Simulation summary

Formula, Theory, Remark, Result
RbO (001)/MnPS₃ (001) junction, r²SCAN+rVV10, -, ideal work of separation 0.360 J/m²; closest atomic contact across the interface 3.46 Å; interface dipole -2.90 eV
RuAl (110)/Na₂Te (110) junction, r²SCAN+rVV10, this method failed a lab check: work of separation, ideal work of separation 1.22 J/m²